Simulation summary

compound, space group, functional, result
Cu₃Ga₇, Im-3m, r2SCAN, imaginary part of the dielectric constant due to interband transitions at 0.5 eV 182; imaginary part of the dielectric constant due to interband transitions at 0.75 eV 128; imaginary part of the dielectric constant due to interband transitions at 1 eV 91; imaginary part of the dielectric constant due to interband transitions at 1.25 eV 59; imaginary part of the dielectric constant due to interband transitions at 1.5 eV 43; imaginary part of the dielectric constant due to interband transitions at 2 eV 26
AuZn₅, Cm, r2SCAN, imaginary part of the dielectric constant due to interband transitions at 0.5 eV 66; imaginary part of the dielectric constant due to interband transitions at 0.75 eV 48; imaginary part of the dielectric constant due to interband transitions at 1 eV 31; imaginary part of the dielectric constant due to interband transitions at 1.25 eV 30; imaginary part of the dielectric constant due to interband transitions at 1.5 eV 35; imaginary part of the dielectric constant due to interband transitions at 2 eV 36
YCo₂GeP, I4mm, r2SCAN, imaginary part of the dielectric constant due to interband transitions at 3 eV 10; imaginary part of the dielectric constant due to interband transitions at 5 eV 8.3
ScNb₅C₆, C2/m, r2SCAN, imaginary part of the dielectric constant due to interband transitions at 0.5 eV 76; imaginary part of the dielectric constant due to interband transitions at 0.75 eV 38; imaginary part of the dielectric constant due to interband transitions at 1 eV 18; imaginary part of the dielectric constant due to interband transitions at 1.25 eV 12; imaginary part of the dielectric constant due to interband transitions at 1.5 eV 10; imaginary part of the dielectric constant due to interband transitions at 2 eV 8.5
Ag₂AuTe₃, Immm, r2SCAN, imaginary part of the dielectric constant due to interband transitions at 3 eV 14; imaginary part of the dielectric constant due to interband transitions at 5 eV 5.6
HfOs, Pm-3m, r2SCAN, imaginary part of the dielectric constant due to interband transitions at 0.5 eV 1.4; imaginary part of the dielectric constant due to interband transitions at 0.75 eV 2.1; imaginary part of the dielectric constant due to interband transitions at 1 eV 13; imaginary part of the dielectric constant due to interband transitions at 1.25 eV 16; imaginary part of the dielectric constant due to interband transitions at 1.5 eV 15; imaginary part of the dielectric constant due to interband transitions at 2 eV 17
NaCl-type YbSe, -, r²SCAN+rVV10, imaginary part of the dielectric constant due to interband transitions at 0.5 eV 27; imaginary part of the dielectric constant due to interband transitions at 0.75 eV 15; imaginary part of the dielectric constant due to interband transitions at 1 eV 9.4; imaginary part of the dielectric constant due to interband transitions at 1.25 eV 6.7; imaginary part of the dielectric constant due to interband transitions at 1.5 eV 5.4; imaginary part of the dielectric constant due to interband transitions at 2 eV 3.7
RuCuP, Pmn2₁, r2SCAN, imaginary part of the dielectric constant due to interband transitions at 3 eV 13; imaginary part of the dielectric constant due to interband transitions at 5 eV 7.7